DFT results

rev-vdW-DF2 run on Li6SbAs in Amm2 (remark: doubtful: it includes the strain energy of another functional's geometry) finished: enthalpy of mixing ΔH_mix from the P63/mmc end members Li3Sb and Li3As = 10.57 meV per atom